crystal	symmetry	theory	cell volume per atom [Å3/atom]
Mn7Ga2O6	C2/m	DFT (PBEsol)	10.9